Calculated properties

r2SCAN run on amorphous gallium zinc oxide with an atomic Ga:Zn ratio of 5:1, O atom (bonded to 2 Ga and 1 Zn at 1.79 to 2.13 Å), defect-free, quenched sample 2 (remark: such values missed their lab check; a learned potential made the glass) finished: C_Q (e²qQ/h) of ¹⁷O = -5.03 MHz, quadrupolar asymmetry parameter η_Q = 0.81